Crystal	Space group	Case	Theory	Remark	Result
Ba3LaY8O16	Pmn2_1	-	r2SCAN meta-GGA	-	net magnetization 0.00 μB/atom
CsZr3CoP2S2	R-3m	-	DFT (PBEsol)	-	K_0 99 GPa
Mg8InTe6Se3	P1	-	HSEsol	-	theoretical band gap including spin-orbit coupling 0.91 eV; mass density 3.93 g/cm^3; decomposition energy ΔE_d (compound minus competing phases) 77 meV per atom
ordered Hg0.5Cd0.5Te0.2Se0.2S0.6	I-4	-	HSE06 hybrid DFT	-	theoretical lowest direct bandgap 0.89 eV
W2MoTe4	P-1	-	r2SCAN+rVV10	-	net magnetization 0.00 μB/atom
LaInO3	R3c	-	r2SCAN meta-GGA	-	net magnetization 0.00 μB/atom
PbZnO2	P-3m1	-	HSE06 hybrid DFT	-	theoretical lowest direct bandgap 3.83 eV
BaCuP	P2_13	-	r2SCAN+rVV10	-	net magnetization 0.00 μB/atom
CsTiV2W8Si22N44	Pm	-	r2SCAN meta-GGA	-	volume 13.3 Å³ per atom
AgAl27Sn14Te14	P1	-	HSEsol	-	formation energy per atom -0.13 eV/atom
La5Al4Br4	I4/mcm	-	r2SCAN+rVV10	-	shear modulus μ 33 GPa; E 82 GPa
GaGeSe	R-3m	-	r2SCAN meta-GGA	-	shear modulus μ 18 GPa; E 45 GPa
BiFeO4	I4_1md	(211) face	r2SCAN+U+rVV10	-	γ_surf 1.27 J/m2
Ag16Cd7GaMoSi7Te8Se24	Cm	-	r2SCAN+rVV10	-	mass density 5.71 g/cm^3; decomposition energy ΔE_d (compound minus competing phases) 102 meV per atom; cohesive energy (E_coh) 3.25 eV/atom; electronic DOS g(E_F) 0.00 per eV per atom
PdPtSi	I-4m2	-	r2SCAN meta-GGA	-	K_0 201 GPa
Li10RhIrPd8In12	F-43m	-	r2SCAN+rVV10	-	formation energy per atom -0.51 eV/atom
TiTaFeCoAs2	Pmm2	(010) face, no spin	r2SCAN meta-GGA	may be polar	γ_surf 2.18 J/m2
Ba3AuO4	Pmma	-	r2SCAN meta-GGA	-	formation energy per atom -2.25 eV/atom
Ca27SiC26Se9	P3m1	(11-20) surface	r2SCAN meta-GGA	-	γ_surf 0.87 J/m2
NbBC	Cmcm	-	r2SCAN meta-GGA	-	mass density 6.77 g/cm^3; decomposition energy ΔE_d (compound minus competing phases) 246 meV per atom; cohesive energy (E_coh) 7.11 eV/atom; electronic DOS g(E_F) 0.22 per eV per atom
ordered MgIn0.2Al1.8Te4	I-4	-	HSE06 hybrid DFT	-	theoretical bandgap 2.78 eV
HfTi2SnC2Sb	P2/m	-	r2SCAN meta-GGA	-	net magnetization 0.00 μB/atom
LiMg2ZnInO5	Cm	-	r2SCAN meta-GGA	-	mass density 5.30 g/cm^3; decomposition energy ΔE_d (compound minus competing phases) 36 meV per atom
ZnInAlSnN4	P21	-	r2SCAN+rVV10	-	K_0 165 GPa